CoB, (010) film, about 11 Å thick, with P for the outermost B
functional: PBE
near-Fermi-level density of states (DOS, window half-width ≈ 0.2 eV): 0.750 states/eV per atom

Sn2CGe [P3m1], (11-20) surface, 7.9 Å film
functional: PBEsol
conduction band minimum below the vacuum level: 4.17 eV

HfZr2TiO8 [I-4]
functional: r2SCAN
a: 5.031 Å
lattice parameter c: 10.45 Å

zincite (zinc(II) oxide), Zn-site Ga, dopant: Ga, 25%
functional: LDA (VWN)
calculated E_LUMO − E_HOMO: 0.000 eV

ordered Sn0.5Si0.5O2 [Pmn21]
functional: HSE06@PBE
calculated energy gap: 3.89 eV

VMnN (110) [I41md], slab thickness = 5.6 Å
functional: PBE
near-Fermi-level density of states (DOS, window half-width ≈ 0.2 eV): 0.856 states/eV per atom
spin polarisation of the electronic states near the Fermi level: -22.59 %
largest atomic spin magnetic moment: 2.030 Bohr magnetons

SnGe3I8 [R-3m]
functional: PBE0@PBE
calculated energy gap: 3.09 eV

MoFeGa2Ge2 [P-4m2]
functional: MACE-MPA-0 (machine-learned potential)
atomic volume: 15.6 Å³ per atom